Calculated properties

C20H10N4O2 (P-1), at p = 3 GPa / r²SCAN+D3(BJ) / electron effective mass 1.39 m_e
S4SbSc3Te2 (Cm) / PBEsol / electron effective mass 1.18 m_e
kyanite (Al2SiO5) (P-1) / r²SCAN / electron effective mass 0.42 m_e
ClH3K2Pd (Amm2) / r²SCAN / electron effective mass 0.80 m_e
Br3FH2Y2 (P3m1) / LDA / electron effective mass 1.59 m_e
C2H6Zn (P2_1/c) / HSE06+D3 / electron effective mass 0.62 m_e
germanium(IV) sulfide (I-42d), -1% (100) biaxial strain / MS0 / electron effective mass 0.93 m_e
CsPbCO3H (P-6m2), at p = 3 GPa / PBEsol / electron effective mass 0.14 m_e
In2N5Sc2Y (R3m), [0001] axis strained uniaxially by +0.75% / r²SCAN / electron effective mass 0.58 m_e
calcium tetraborate (Cmcm), (001)-plane biaxial strain: +3.6%, cell clamped out of plane / r²SCAN / electron effective mass 0.67 m_e
C6H4N2O (P21/c), at 1 GPa / HSE06+D3 (remark: doubtful) / electron effective mass 4.31 m_e
SrSc2O4 (C2/m) / LDA / electron effective mass 1.74 m_e
Ge6Se8Sn (R-3), applied [1-100]–[0001] shear of +2.4% / r²SCAN+rVV10 / electron effective mass 0.68 m_e
C4H2N10O7 (Pc), at p = 6 GPa / HSE06+D3(BJ) (remark: doubtful) / electron effective mass 3.61 m_e
cadmium metaborate (I4/m), at the lattice parameters of MgB2O4 / r²SCAN+D3(BJ) / electron effective mass 0.54 m_e
C10H6Te2 (P-1) / rVV10 / electron effective mass 1.60 m_e
CdMgSe2 (P3m1) / LDA / electron effective mass 0.12 m_e
InLaNa2Se4 (P2/m) / WC / electron effective mass 0.12 m_e
O6SeY2 (I-42m) / AM05 / electron effective mass 0.78 m_e
Sr2ZnPAs (Cmc21) / BLYP / electron effective mass 0.13 m_e
IO6ScSi (P312) / r²SCAN / electron effective mass 0.78 m_e
ZnCdS4 (P21/c) / SCAN+rVV10 (remark: doubtful) / electron effective mass 0.52 m_e
ZnSn3O4 (P4mm) / rev-vdW-DF2 / electron effective mass 0.47 m_e
C34H20F4O2 (P-1), at p = 3 GPa / mBEEF (remark: doubtful) / electron effective mass 1.97 m_e